Simulation summary

- TaRh2Zn (I4/mmm): LDA (remark: doubtful: it includes the strain energy of another functional's geometry) formation energy -0.59 eV per atom
- Zn5CdO6 (P31m): r²SCAN volume 12.5 Å³ per atom